With PBE0-D3(BJ)/SMD//B3LYP-D4, we obtain for the aqueous cleavage of the Si-N bond of Si(OH)2F-NHSiH3 (a cluster model of silicon nitride) by H2PO4⁻ (3 further explicit waters, etchant at 1 mol/L, associative path) (remark: this method missed its lab check; the change with temperature is unreliable; ωB97M-V's Si-N barriers are far below those from measured etch rates) a common logarithm of the transition-state theory (TST) rate per bond per second in 1 molar etchant at 80 °C of 6.9 and a common logarithm of the transition-state theory (TST) rate per bond per second in 1 molar etchant at 160 °C of 6.0.

Calculations on the aqueous cleavage of the Si-N bond of Si(OSi(OH)3)(OH)2-NHSiH3 (a cluster model of nitride with silica on it) by HF2⁻ with NH4⁺ (3 additional explicit water molecules, 1 M preassociated etchant, associative pathway) with LC-ωPBE-D3(BJ)/SMD//B3LYP-D4 (remark: this method missed its lab check; the change with temperature is unreliable; ωB97M-V's Si-N barriers are far below those from measured etch rates) yield a decadic logarithm of the Eyring–Polanyi rate per bond in s⁻¹ at 80 °C with the pre-formed etchant complex at 1 mol dm⁻³ of 4.4.

Calculations on the Zn-O bond-breaking reaction between HCl and Zn(OH)(H<sub>2</sub>O)<sub>2</sub>-OSn(OH)<sub>3</sub> in water (model cluster for oxides of In, Ga, Zn or Sn, including IGZO and ITO) (3 more waters included explicitly, 1 mol dm⁻³ etchant with its components already associated, metal first takes up the new ligand) with PBE0-D3(BJ)/SMD//B3LYP-D4 (remark: this method missed its lab check; the change with temperature is unreliable; the metal has fewer neighbors than in many solids, so may react far more easily than its film; the metal may hold too few waters; ωB97M-V's barriers on metals are below measured ones; forms with a further bridge, which can be much lower, were left out) yield a decadic logarithm of the Eyring–Polanyi rate per bond in s⁻¹ at 80 °C with the pre-formed etchant complex at 1 mol dm⁻³ of 8.5.

Calculations on the aqueous cleavage of the Si-N bond of Si(NH2)3-NH2 (a cluster model of silicon nitride) by F⁻ (6 further explicit waters, etchant at 1 mol/L, associative path) with PBE0-D3(BJ)/SMD//B3LYP-D4 (remark: this method missed its lab check; the change with temperature is unreliable; ωB97M-V's Si-N barriers are far below those from measured etch rates) yield a common logarithm of the transition-state theory (TST) rate per bond per second in 1 molar etchant at 80 °C of 5.0.

With LC-ωPBE-D3(BJ)/SMD//B3LYP-D4, we obtain for HF<sub>2</sub>⁻-mediated W–O bond scission in the WO<sub>3</sub> model cluster WO<sub>2</sub>(OH)-OWO<sub>2</sub>OH in water (1 further explicit water, 1 mol/L etchant, metal-first pathway (the new group binds the metal first)) (remark: this method missed its lab check; the change with temperature is unreliable; the metal has fewer neighbors than in many solids, so may react far more easily than its film; the metal may hold too few waters; with so few waters the barrier may be far off; ωB97M-V's barriers on metals are below measured ones; forms with a further bridge, which can be much lower, were left out) a common logarithm of the transition-state theory (TST) rate per bond per second in 1 molar etchant at 80 °C of 7.7.

With ωB97M-V/C-PCM//B3LYP-D4, we obtain for the In(OH)<sub>2</sub>(H<sub>2</sub>O)-SbH<sub>2</sub> + Br<sub>2</sub> reaction in water (In–Sb bond oxidation, cluster model of InSb) (with 3 extra water molecules treated explicitly, 1 mol L⁻¹ etchant, oxidation via a multistep mechanism) (remark: this method missed its lab check; the change with temperature is unreliable; the metal has fewer neighbors than in many solids, so may react far more easily than its film; the metal may hold too few waters; ωB97M-V's barriers on metals are below measured ones) a common logarithm of the transition-state theory (TST) rate per bond per second in 1 molar etchant at 80 °C of 5.6.

Calculations on the aqueous-phase hydrolysis of the Si-O linkage by H<sub>3</sub>O⁺ in the SiH<sub>2</sub>(GeH<sub>3</sub>)-OH cluster representing SiGe (1 M etchant, 3 more waters treated explicitly, associative channel) with r2SCAN-D4/SMD//B3LYP-D4 (remark: this method missed its lab check; the change with temperature is unreliable; probably too high, as the hydronium must stay beside the bond) yield a common logarithm of the transition-state theory (TST) rate per bond per second in 1 molar etchant at 80 °C of 4.1 and a common logarithm of the transition-state theory (TST) rate per bond per second in 1 molar etchant at 160 °C of 4.2.

Calculations on hydrolytic cleavage of the Ge–O bond in a Ge(OH)<sub>3</sub>-OSiH<sub>3</sub> cluster representing the oxide of SiGe in water (1 extra explicit H2O, pure water, associative mechanism) with ωB97M-V/C-PCM//B3LYP-D4 (remark: this method missed its lab check; the change with temperature is unreliable) yield a base-10 logarithm of the per-bond Eyring rate (s⁻¹) in neat water at 80 °C of -0.3 and a base-10 logarithm of the per-bond Eyring rate (s⁻¹) in neat water at 160 °C of 0.4.

Calculations on the aqueous cleavage of the Si-N bond of SiF3-N(SiH3)2 (a cluster model of silicon nitride) by acid hydrolysis with H3O⁺ (no further explicit waters, etchant at 1 mol/L, associative path) with r2SCAN-D4/SMD//B3LYP-D4 (remark: this method missed its lab check; the change with temperature is unreliable; with so few waters the barrier may be far off; ωB97M-V's Si-N barriers are far below those from measured etch rates) yield a common logarithm of the transition-state theory (TST) rate per bond per second in 1 molar etchant at 80 °C of -1.5 and a common logarithm of the transition-state theory (TST) rate per bond per second in 1 molar etchant at 160 °C of 0.0.

With DLPNO-CCSD(T)/CBS//B3LYP-D4 plus ωB97M-V/SMD solvation, we obtain for Si–O bond cleavage by HF in the low-k organosilicate cluster model Si(CH<sub>3</sub>)F<sub>2</sub>-OSiH<sub>3</sub> in aqueous solution (1 M etchant, 3 more waters treated explicitly, associative channel) (remark: this method missed its lab check; the change with temperature is unreliable) a common logarithm of the transition-state theory (TST) rate per bond per second in 1 molar etchant at 80 °C of 1.9.

Calculations on aqueous oxidation of an edge SiH(OH)-Si linkage in an H-terminated 10-atom Si cluster that represents the (100) surface, by H<sub>2</sub>O<sub>2</sub> in the presence of NH<sub>3</sub> (nonconcerted oxidation, 3 additional explicit H₂O, 1 M preformed etchant complex) with PBE0-D3(BJ)/SMD//B3LYP-D4 (remark: this method missed its lab check; the change with temperature is unreliable) yield a decadic logarithm of the Eyring–Polanyi rate per bond in s⁻¹ at 80 °C with the pre-formed etchant complex at 1 mol dm⁻³ of 4.0.

Calculations on Ge-H scission in the SiGe cluster model GeH(SiH<sub>3</sub>)<sub>2</sub>-H by H2O, assisted by NH<sub>3</sub>, in water (3 additional explicit water molecules, 1 M etchant, direct pathway without adduct formation) with ωB97M-V/C-PCM//B3LYP-D4 (remark: this method missed its lab check; the change with temperature is unreliable; ωB97M-V's barriers for Ge and SiGe are far above those from measured etch rates) yield a common logarithm of the transition-state theory (TST) rate per bond per second in 1 molar etchant at 80 °C of -10.8.

With LC-ωPBE-D3(BJ)/SMD//B3LYP-D4, we obtain for OH⁻-mediated In–N bond scission in the InN model cluster InCl<sub>2</sub>(H<sub>2</sub>O)-NHIn(OH)<sub>2</sub>(H<sub>2</sub>O) in water (with 3 extra water molecules treated explicitly, 1 mol L⁻¹ etchant, via hydrolysis) (remark: this method missed its lab check; the change with temperature is unreliable; the metal has fewer neighbors than in many solids, so may react far more easily than its film; the metal may hold too few waters; ωB97M-V's barriers on metals are below measured ones; forms with a further bridge, which can be much lower, were left out) a common logarithm of the transition-state theory (TST) rate per bond per second in 1 molar etchant at 80 °C of 3.9.

With LC-ωPBE-D3(BJ)/SMD//B3LYP-D4, we obtain for the Si–N scission of a water-solvated silicon nitride cluster (Si(NHSiH<sub>3</sub>)<sub>2</sub>F-NHSiH<sub>3</sub>) by H<sub>3</sub>PO<sub>4</sub> in combination with the H<sub>3</sub>O⁺ cation (3 additional explicit water molecules, 1 M preassociated etchant, associative pathway) (remark: this method missed its lab check; the change with temperature is unreliable; ωB97M-V's Si-N barriers are far below those from measured etch rates) a decadic logarithm of the Eyring–Polanyi rate per bond in s⁻¹ at 80 °C with the pre-formed etchant complex at 1 mol dm⁻³ of 7.2 and a decadic logarithm of the Eyring–Polanyi rate per bond in s⁻¹ at 160 °C with the pre-formed etchant complex at 1 mol dm⁻³ of 6.4.

With LC-ωPBE-D3(BJ)/SMD//B3LYP-D4, we obtain for the aqueous cleavage of the Al-N bond of AlCl2(H2O)-NHAl(OH)2(H2O) (a cluster model of AlN) by H2O2 (keeping its O-O bond) (3 further explicit waters, etchant at 1 mol/L, a path on which the metal first binds the new group) (remark: this method missed its lab check; the change with temperature is unreliable; the metal has fewer neighbors than in many solids, so may react far more easily than its film; the metal may hold too few waters; ωB97M-V's barriers on metals are below measured ones; forms with a further bridge, which can be much lower, were left out) a common logarithm of the transition-state theory (TST) rate per bond per second in 1 molar etchant at 80 °C of 0.2.

With LC-ωPBE-D3(BJ)/SMD//B3LYP-D4, we obtain for hydrolytic cleavage of the silicon–oxygen bond of the SiGe model compound Si(GeH<sub>3</sub>)<sub>3</sub>-OH by H2O in an aqueous medium (in neat water with 3 additional explicit waters, associative route) (remark: this method missed its lab check; the change with temperature is unreliable) a base-10 logarithm of the per-bond Eyring rate (s⁻¹) in neat water at 80 °C of -1.9 and a base-10 logarithm of the per-bond Eyring rate (s⁻¹) in neat water at 160 °C of -0.8.

Calculations on HF-mediated Si–O bond cleavage of Si(OH)<sub>3</sub>-OH in water (1 M etchant, 6 more waters treated explicitly, associative channel) with PBE0-D3(BJ)/SMD//B3LYP-D4 (remark: this method missed its lab check; the change with temperature is unreliable) yield a common logarithm of the transition-state theory (TST) rate per bond per second in 1 molar etchant at 80 °C of 2.6.

Calculations on the aqueous cleavage of the Si-O bond of SiF3-OSiH3 (a cluster model of SiO2) by acid hydrolysis with H3O⁺ (4 further explicit waters, etchant at 1 mol/L, associative path) with DLPNO-CCSD(T)/CBS//B3LYP-D4 plus ωB97M-V/SMD solvation (remark: this method missed its lab check; the change with temperature is unreliable; probably too high, as the hydronium must stay beside the bond) yield a common logarithm of the transition-state theory (TST) rate per bond per second in 1 molar etchant at 80 °C of 1.4 and a common logarithm of the transition-state theory (TST) rate per bond per second in 1 molar etchant at 160 °C of 1.8.

With PBE0-D3(BJ)/SMD//B3LYP-D4, we obtain for the SiH(GeH<sub>3</sub>)<sub>2</sub>-H + H<sub>2</sub>SO<sub>5</sub> reaction (aqueous Si-H oxidation, cluster model of SiGe) (3 more explicit waters, c(etchant) = 1 mol/L, etchant preassembled, oxidation in one step) (remark: this method missed its lab check; the change with temperature is unreliable; B3LYP-D4 and ωB97M-V disagree, so the saddle may be misplaced) a decadic logarithm of the Eyring–Polanyi rate per bond in s⁻¹ at 80 °C with the pre-formed etchant complex at 1 mol dm⁻³ of -3.5 and a decadic logarithm of the Eyring–Polanyi rate per bond in s⁻¹ at 130 °C with the pre-formed etchant complex at 1 mol dm⁻³ of -2.5.

Calculations on the aqueous cleavage of the Sc-N bond of Sc(OH)F(H2O)-NHSc(OH)2(H2O) (a cluster model of ScN) by HF (3 further explicit waters, etchant at 1 mol/L, a path on which the metal first binds the new group) with LC-ωPBE-D3(BJ)/SMD//B3LYP-D4 (remark: this method missed its lab check; the change with temperature is unreliable; the metal has fewer neighbors than in many solids, so may react far more easily than its film; the metal may hold too few waters; ωB97M-V's barriers on metals are below measured ones; forms with a further bridge, which can be much lower, were left out) yield a common logarithm of the transition-state theory (TST) rate per bond per second in 1 molar etchant at 80 °C of 6.6.

With PBE0-D3(BJ)/SMD//B3LYP-D4, we obtain for the aqueous cleavage of the Ti-O bond of Ti(OH)3-OTi(OH)3 (a cluster model of TiO2) by acid hydrolysis with H3O⁺ (1 further explicit water, etchant at 1 mol/L, hydrolysis) (remark: this method missed its lab check; the change with temperature is unreliable; the metal has fewer neighbors than in many solids, so may react far more easily than its film; the metal may hold too few waters; with so few waters the barrier may be far off; ωB97M-V's barriers on metals are below measured ones; forms with a further bridge, which can be much lower, were left out) a common logarithm of the transition-state theory (TST) rate per bond per second in 1 molar etchant at 80 °C of 5.1 and a common logarithm of the transition-state theory (TST) rate per bond per second in 1 molar etchant at 160 °C of 5.7.

Calculations on the scission of the Si–Si bond in the Si native oxide model cluster SiH(OSiH<sub>3</sub>)<sub>2</sub>-SiH<sub>3</sub> by aqueous OH⁻ (1 M etchant, 3 more waters treated explicitly, associative channel) with PBE0-D3(BJ)/SMD//B3LYP-D4 (remark: this method missed its lab check) yield a common logarithm of the transition-state theory (TST) rate per bond per second in 1 molar etchant at 25 °C of 5.8.

With LC-ωPBE-D3(BJ)/SMD//B3LYP-D4, we obtain for the cleavage of the Si–Si bond in the Si cluster model SiH(SiH<sub>3</sub>)<sub>2</sub>-SiH<sub>3</sub> by aqueous F⁻ (1 M etchant, 4 more waters treated explicitly, associative channel) (remark: this method missed its lab check; the change with temperature is unreliable) a common logarithm of the transition-state theory (TST) rate per bond per second in 1 molar etchant at 80 °C of -7.4.

With ωB97M-V/C-PCM//B3LYP-D4, we obtain for the cleavage of the Sc–O bond by aqueous F⁻ in the ScF<sub>2</sub>(H<sub>2</sub>O)-OSc(OH)<sub>2</sub>(H<sub>2</sub>O) cluster model of Sc<sub>2</sub>O<sub>3</sub> (pathway with the entering group first bound to the metal, at 1 M etchant with 3 more explicit waters) (remark: this method missed its lab check; the change with temperature is unreliable; the metal has fewer neighbors than in many solids, so may react far more easily than its film; the metal may hold too few waters; ωB97M-V's barriers on metals are below measured ones; forms with a further bridge, which can be much lower, were left out) a common logarithm of the transition-state theory (TST) rate per bond per second in 1 molar etchant at 80 °C of 4.6.

Calculations on the reaction of SnF<sub>3</sub>–OSn(OH)<sub>3</sub> (model compound for SnO<sub>2</sub>) with HF and the H<sub>3</sub>O⁺ ion that cleaves the Sn–O linkage in water (3 more waters included explicitly, 1 mol dm⁻³ etchant with its components already associated, metal first takes up the new ligand) with ωB97M-V/C-PCM//B3LYP-D4 (remark: this method missed its lab check; the change with temperature is unreliable; the metal has fewer neighbors than in many solids, so may react far more easily than its film; the metal may hold too few waters; ωB97M-V's barriers on metals are below measured ones; forms with a further bridge, which can be much lower, were left out) yield a decadic logarithm of the Eyring–Polanyi rate per bond in s⁻¹ at 80 °C with the pre-formed etchant complex at 1 mol dm⁻³ of 5.7.

With PBE0-D3(BJ)/SMD//B3LYP-D4, we obtain for the aqueous cleavage of the Si-O bond of Si(CH3)2-O in the ring Si(CH3)2O(SiH2O) (a cluster model of a low-k organosilicate) by water (in neat water with 3 additional explicit waters, associative route) (remark: this method missed its lab check; the change with temperature is unreliable) a base-10 logarithm of the per-bond Eyring rate (s⁻¹) in neat water at 80 °C of 3.6 and a base-10 logarithm of the per-bond Eyring rate (s⁻¹) in neat water at 160 °C of 3.8.

Calculations on aqueous etching of the Si-P bond in a SiF<sub>3</sub>-PH<sub>2</sub> cluster modelling P-doped silicon by anionic HF<sub>2</sub>⁻ (1 M etchant, 3 more waters treated explicitly, associative channel) with DLPNO-CCSD(T)/CBS//B3LYP-D4 plus ωB97M-V/SMD solvation (remark: this method missed its lab check; the change with temperature is unreliable; rough, as its top isn't a saddle) yield a common logarithm of the transition-state theory (TST) rate per bond per second in 1 molar etchant at 80 °C of 6.1.

With ωB97M-V/C-PCM//B3LYP-D4, we obtain for the reaction of SiHF<sub>2</sub>-SiH<sub>3</sub> with H<sub>2</sub>O<sub>2</sub>/NH<sub>3</sub> in water (Si-Si bond oxidation, silicon cluster model) (nonconcerted oxidation, 3 additional explicit H₂O, 1 M preformed etchant complex) (remark: this method missed its lab check; the change with temperature is unreliable) a decadic logarithm of the Eyring–Polanyi rate per bond in s⁻¹ at 80 °C with the pre-formed etchant complex at 1 mol dm⁻³ of 6.6.

With PBE0-D3(BJ)/SMD//B3LYP-D4, we obtain for the aqueous InF<sub>2</sub>(H<sub>2</sub>O)-NHIn(OH)<sub>2</sub>(H<sub>2</sub>O) + H<sub>3</sub>PO<sub>4</sub> reaction (In–N cleavage, InN cluster model) (pathway with the entering group first bound to the metal, at 1 M etchant with 3 more explicit waters) (remark: this method missed its lab check; the change with temperature is unreliable; the metal has fewer neighbors than in many solids, so may react far more easily than its film; the metal may hold too few waters; ωB97M-V's barriers on metals are below measured ones; forms with a further bridge, which can be much lower, were left out) a common logarithm of the transition-state theory (TST) rate per bond per second in 1 molar etchant at 80 °C of 1.6 and a common logarithm of the transition-state theory (TST) rate per bond per second in 1 molar etchant at 160 °C of 3.4.

With ωB97M-V/C-PCM//B3LYP-D4, we obtain for breaking of the Si–N bond in the SiCN model compound Si(CH<sub>3</sub>)<sub>3</sub>-NHSiH<sub>3</sub> by HF combined with H<sub>3</sub>PO<sub>4</sub> under aqueous conditions (direct reaction with 1 M pre-associated etchant without forming an adduct, 3 extra explicit solvent waters) (remark: this method missed its lab check; the change with temperature is unreliable; a lower path may exist; ωB97M-V's Si-N barriers are far below those from measured etch rates) a decadic logarithm of the Eyring–Polanyi rate per bond in s⁻¹ at 80 °C with the pre-formed etchant complex at 1 mol dm⁻³ of 3.6 and a decadic logarithm of the Eyring–Polanyi rate per bond in s⁻¹ at 160 °C with the pre-formed etchant complex at 1 mol dm⁻³ of 3.5.

Calculations on the aqueous cleavage of the Si-O bond of Si(CH3)2-O in the ring Si(CH3)2O(SiH2O)3 (a cluster model of a low-k organosilicate) by OH⁻ (3 further explicit waters, etchant at 1 mol/L, associative path) with LC-ωPBE-D3(BJ)/SMD//B3LYP-D4 (remark: this method missed its lab check; the change with temperature is unreliable) yield a common logarithm of the transition-state theory (TST) rate per bond per second in 1 molar etchant at 80 °C of 0.2.

Calculations on Si–N bond cleavage in the silicon nitride cluster model Si(NH<sub>2</sub>)F<sub>2</sub>-N(SiH<sub>3</sub>)<sub>2</sub> by F⁻ with NH<sub>4</sub>⁺ in aqueous solution (3 additional explicit water molecules, 1 M preassociated etchant, associative pathway) with ωB97M-V/C-PCM//B3LYP-D4 (remark: this method missed its lab check; the change with temperature is unreliable; probably overstates the barrier, as another protonated group would leave first; counts from a minimum that may not be reached; ωB97M-V's Si-N barriers are far below those from measured etch rates) yield a decadic logarithm of the Eyring–Polanyi rate per bond in s⁻¹ at 80 °C with the pre-formed etchant complex at 1 mol dm⁻³ of 5.1.